Computed values

compound & space group & system & functional & work function [eV] \\
\hline
La₆Ge₂SbTe₃(1 1 2̄) slab & C2/m & - & r2SCAN+rVV10 & 3.28 \\
Ti₂Ni₃Be(112̄0) slab & P6₃/mmc & - & r²SCAN & 4.36 \\
MgZnSn & F-43m & (100) surface & r²SCAN & 3.94 \\
CsCl-type RhIn(2 1 1) slab & - & - & r²SCAN & 4.50 \\
TmNb₂Al₄(1 0 1) slab & I4/mmm & - & r2SCAN+rVV10 & 4.57 \\
In₃Sn(1 1 2̄) slab & C2/m & - & RPBE & 3.72 \\
ErNiSn(2 1 0) slab & Pnma & nonmagnetic calculation & r²SCAN & 3.72 \\
La₃Al₄Si₆(101̄5) slab & P3̄m1 & - & r²SCAN & 3.97 \\
ZnAl₂(101̄0) slab & P3̄m1 & - & r²SCAN & 4.27 \\
Hf₂Ti₃Ge₄(1 1 1) slab & Pnma & - & r²SCAN & 4.24 \\
W₂Mo₃Si₃(2 1 1) slab & Ibam & - & r²SCAN & 4.59 \\
HfZn₂Al(2 1 2) slab & P4/mmm & - & PBEsol & 4.06 \\
Ag₃In₂(011̄1) slab & P3̄m1 & - & r²SCAN & 4.01 \\
NiIr₃(2 1 3) slab & I4/mmm & - & r²SCAN & 5.09 \\
SrNiAl₄(0 1 0) slab & Cmcm & nonmagnetic calculation & r²SCAN & 3.95 \\
NdCu9Sn4 & I4/mcm & (001) surface & r²SCAN & 3.72 \\
Nb₆Cr₇(011̄5) slab & R3̄m & nonmagnetic calculation & PBEsol & 4.17 \\
Y₄AlSe₃(1 0 0) slab & I4/mmm & - & r²SCAN & 3.22 \\
Ca₅Ni₂Sb(0 0 1) slab & I4/mcm & nonmagnetic calculation & r²SCAN & 3.82 \\
Lu5Ga3 & P63/mcm & (21-31) surface & r²SCAN & 3.64 \\
Sc6O5 & C2/m & (131) surface & r2SCAN+rVV10 & 2.50 \\
Mg3NiGa3 & C2/m & (20-1) surface, no spin & r²SCAN & 3.75 \\
ScRhAl₅(1 0 1) slab & P4/mmm & - & r²SCAN & 3.82 \\
YRhCd₂(0 1 0) slab & Cmcm & - & r²SCAN & 3.17 \\
Pd₅TlSe(1 1 3) slab & P4/mmm & - & r²SCAN & 4.71 \\
Co₂AlGe₂(0001) slab & P3̄m1 & nonmagnetic calculation & r²SCAN & 4.89 \\
Co₂PtNb₄Se₁₂(2 0 1̄) slab & C2/m & nonmagnetic calculation & r2SCAN+rVV10 & 5.34 \\
Nb₃W(1 1 1) slab & Fm3̄m & - & r2SCAN+rVV10 & 3.93 \\
Dy₅Tl₃(0001) slab & P6₃/mcm & - & r²SCAN & 3.07 \\
HfZr₄N(1 1 0) slab & C2/c & - & r²SCAN & 3.39 \\
TaSe4 & P4/mcc & (100) surface & r²SCAN & 5.43 \\
Zr5S2 & C2/c & (100) surface & r2SCAN+rVV10 & 3.46 \\